Simulation summary

When [TiO(C<sub>3</sub>H<sub>2</sub>O<sub>4</sub>)(OH)<sub>2</sub>]²⁻ in aqueous solution (distorted square pyramidal, singlet, ligand bound by 2 carboxyl O; ligand, in any protonation state: malonate) is calculated with B3LYP-D4/C-PCM with no outer waters, the shortest bond length from Ti to the ligand's carboxyl O is 2.058 Å, the longest bond length from Ti to the ligand's carboxyl O is 2.091 Å, the bond length from Ti to oxo is 1.673 Å, the shortest bond length from Ti to hydroxide is 1.914 Å and the longest bond length from Ti to hydroxide is 1.933 Å.

We ran B3LYP-D4/C-PCM with no outer waters on [TiO(C<sub>2</sub>O<sub>4</sub>)(OH)<sub>2</sub>]²⁻ in aqueous solution (distorted square pyramidal, singlet, ligand bound by 2 carboxyl O; ligand, in any protonation state: oxalate) and found that its shortest bond length from Ti to the ligand's carboxyl O is 2.105 Å, its longest bond length from Ti to the ligand's carboxyl O is 2.123 Å, its bond length from Ti to oxo is 1.669 Å, its shortest bond length from Ti to hydroxide is 1.900 Å and its longest bond length from Ti to hydroxide is 1.918 Å.